Q: What does HSE06 give for the V_O+H complex in a-InGaO with In:Ga = 2:1 (mean over 8 sites with 2 In + 1 Ga around the site) (remark: a learned potential made the glass; not checked against measurements; the RPA puts such levels lower in energy; leaves out sites that trap nothing; some of its traps are shallow in r2SCAN, and may ionise in a larger cell)?
A: The transition level below conduction band (+1/-1) is -0.99 eV and the transition level below conduction band (+1/-1, after any downhill hop at each charge) is -1.11 eV.

Q: What does HSE06 on r²SCAN geometries give for an O atom (bonded to 1 In and 2 Ga; 3.98 Å from the defect) at an O vacancy holding one H (charge -1; as H on metal; the missing O was bonded to 1 In, 2 Ga and 1 Zn; nearest metals Ga at 1.6 Å, In at 1.8 Å, Ga at 2.1 Å, Zn at 2.6 Å and Zn at 3.6 Å) in amorphous In-Ga-Zn-O (In:Ga:Zn = 1:2:1) (remark: such values missed their lab check; a learned potential made the glass; metals trap two of the electrons, and in HSE06 such forms are almost never as stable as charge +1)?
A: The quadrupole coupling C_Q of ¹⁷O is 5.73 MHz.